Computed values

According to DFT-PBEsol, substitutional tin on the gallium site (SnGa) (site 1 of 2) in HfTiFe2Ir2Ga2 (P-4m2) (1 out of 8) (remark: doubtful: the moment doesn't fit the electron count, so bands are partly filled on this k-mesh) has an electronic density of states near the Fermi level (within about 0.4 eV) of 0.537 states/eV per atom, a DOS spin polarization near EF of 11.71 %, a net spin magnetic moment per cell of 0.647 μB and a maximum spin magnetic moment on a single atom of 0.113 μB.